{"formula": "BaRa3Pd2O6", "sg": "C2, no. 5", "xc": "r²SCAN", "remark": "doubtful: the cell and its end members may not have kept one structure", "mixing enthalpy with respect to Immm Ra2PdO3 and Immm Ba2PdO3 [meV per atom]": 2.486}